## GaZnNO [Pca21], uniaxial [100] strain of +3%, laterally clamped
PET-OMat-S (machine-learned potential) results
strain energy: 8.199 meV/atom
uniaxial stress σ (positive in tension): 7.154 GPa

## Ni5Fe3 [R-3m], biaxially strained by +1.6% in the (0001) plane
MEAM (force field) results
strain energy: 6.041 meV/atom
average of the two in-plane principal stresses (tension taken as positive): 5.115 GPa